Within DFT (r2SCAN), interfacial S at coincident Ru(0001)/low-quartz SiO$_{2}$(0001) (O-terminated) (minimum-energy interstitial site, 1 solute atom/0.82 nm², supercell matching 13:4 surface cells, rotation θ = 13.9°, ε(SiO$_{2}$) = -0.9%, -0.9%) (remark: not checked against measurements; an idealized interface, with no sites tried inside the SiO2) is found to have a dopant or impurity segregation energy, bulk Ru substitutional site as zero (negative if trapped) of -2.20 eV.

A Mo-for-Ru substitution (MoRu) in ruthenium monosilicide (space group #221) was studied in PBEsol on r2SCAN geometries (remark: not checked against measurements; may not be converged with the cell's size), where its solution energy of Mo relative to bulk Mo and bulk Ru equals 0.68 eV.

The Zn–vacancy complex (ZnGa–VGa) in zinc-blende gallium monoarsenide (space group #216) (at the global minimum of its migration energy profile) was studied in DFT (r2SCAN) (remark: the pair may not be bound; a rival form or path lies close; this method missed its lab check), where its lowest principal value of the elastic dipole tensor for q = -4, E$_{F}$ = E$_{VBM}$ (positive = expansive) equals -5.6 eV, its P$_{2}$ (principal elastic dipole components ordered P$_{1}$ ≤ P$_{2}$ ≤ P$_{3}$, positive = expansive), q = -4, E$_{F}$ = E$_{VBM}$ equals -5.0 eV and its P$_{1}$ in the -4 charge state for E$_{F}$ = E$_{v}$ (elastic dipole principal values ordered P$_{1}$ ≥ P$_{2}$ ≥ P$_{3}$, positive for dilatation of the crystal) equals -4.8 eV.

A metal with a share of the trapped electrons at an O vacancy (charge 0) in amorphous mixed oxide of indium, gallium and zinc in the atomic proportions 3:2:1 was studied in DFT (r2SCAN) (remark: such values missed their lab check, which had only other elements; a learned potential made the glass; some sites may ionize in a larger cell; some sites aren't minima in HSE06; some sites include a lasting rearrangement of the glass), where its mean magnitude of the ¹¹⁵In quadrupolar coupling constant C_Q over the 9 sites coordinated by 5 O equals 188 MHz.

A Ga atom (bonded to 5 O; 3.97 Å from the defect) at an O vacancy with one H 2.8 Å away (charge -1; as H on metal; the missing O was bonded to 3 Ga; the metals nearest to the vacant site are Ga at 1.5 Å, Ga at 1.7 Å, Ga at 2.2 Å, Ga at 3.2 Å and Ga at 3.3 Å) in amorphous ternary oxide containing indium and gallium in a mole ratio of 1 to 5 was studied in LAK on r2SCAN geometries (remark: such values missed their lab check; a learned potential made the glass; metals trap two of the electrons, and in HSE06 such forms are almost never as stable as charge +1), where its nuclear quadrupole coupling constant C_Q of ⁷¹Ga equals 13.0 MHz.

The F–Sc complex (FO–ScZr) in baddeleyite (zirconium(IV) oxide) (charge +1, spin 1/2, on the O site with 3 Zr at a mean 2.09 Å, about C1 symmetry, nucleus: O with 1 Sc at 2.16 Å and 2 Zr at 2.19 to 2.26 Å, with the most spin) was studied in DD-PBE0 on HSE06 geometries, where its isotropic ¹⁷O HFCC equals -39.3 MHz, its ¹⁷O anisotropic HFCC A$_{aniso}$ (A∥ = A$_{iso}$ + 2A_aniso) equals -120 MHz, its ¹⁷O quadrupole coupling constant equals -14.5 MHz and its Voronoi spin population of the atom equals 0.818 electrons.

a single P adatom on W(211) was studied in DFT (PBEsol) (remark: the same calculation in r2SCAN+rVV10 missed its lab check on barriers), where its adatom migration barrier for hopping in the most favorable direction equals 0.607 eV and its E$_{a}$ for hopping along the second-fastest diffusion direction equals 1.237 eV.

Within r2SCAN+rVV10, the band of the antisymmetric Hf-O stretch of O bonded to three Hf and Ru (one mode per cell) at the reacting site after the step O-H* + Ru(EtCp)(dmpd) → O-Ru(EtCp)* + Hdmpd (dmpd = 2,4-dimethylpentadienyl) on hydroxylated monoclinic HfO2(-111), with 2.3 terminal OH and 2.3 bridging OH per nm² (1.3 nm² cell) (remark: the product may have lower forms) is found to have a mean length of the bonds involved in the stretch of 2.130 Å and a Cartesian force constant of the bonded pair projected onto the bond axis of 4.4 eV/Å².

Within PBEsol (partly with r2SCAN force constants) + T-matrix and Boltzmann transport, a B-for-As substitution (BAs) in zinc-blende aluminium arsenide (space group #216) (uncharged, 2 unpaired e⁻) (remark: the same calculation in r2SCAN missed its lab check; leaves out scattering by the defect's spin or reorientation; rough, as its electronic state depends on the k-points; sensitive to a small gap between the defect's levels) is found to have a defect density required to reduce the lattice thermal conductivity by 10% at room temperature of 3.6e+18 cm⁻³ and a defect density required to reduce the lattice thermal conductivity by 50% at room temperature of 4.6e+19 cm⁻³.

Within r2SCAN-D4/SMD//B3LYP-D4 with no outer waters, the reaction [Au(C$_{2}$H$_{5}$NO$_{2}$)(OH)(H$_{2}$O)$_{2}$]²⁺ + C$_{2}$H$_{4}$NO$_{2}$⁻ ⇌ [Au(C$_{2}$H$_{4}$NO$_{2}$)$_{2}$]⁺ + 3 H$_{2}$O in aqueous solution (ligand, in any protonation state: glycinate) (remark: the same calculation in ωB97M-V/SMD missed its lab check; the method's mean absolute error on like measurements is 10.1 log units) is found to have a lg K for complex formation at 25 °C of 37.1.

An O atom (bonded to 1 In and 3 Zn; 3.34 Å from the defect) at interstitial H (charge +1; as a hydroxyl; nearest metals Zn at 2.5 Å, Zn at 2.6 Å, In at 2.8 Å, In at 2.8 Å and In at 3.2 Å) in amorphous mixed oxide of indium, gallium and zinc in the atomic proportions 2:1:2 was studied in HSE06 on r2SCAN geometries (remark: such values missed their lab check; a learned potential made the glass; includes a lasting rearrangement of the glass), where its ¹⁷O quadrupolar coupling constant C_Q equals -3.06 MHz.

aqueous Ge–Ge hydrolysis of the germanium model cluster GeH$_{2}$(GeH$_{3}$)–GeH$_{3}$ (2 additional explicit water molecules, pure water, direct pathway without an adduct, not the lowest path found) was studied in ωB97M-V/SMD//B3LYP-D4 (remark: this method missed its lab check; rough, as a constrained structure stands in for a saddle; ωB97M-V's barriers for Ge and SiGe are far above those from measured etch rates), where its Gibbs energy of activation at 25 °C taken as the largest increase from the reactants or any preceding minimum equals 177.2 kJ mol⁻¹.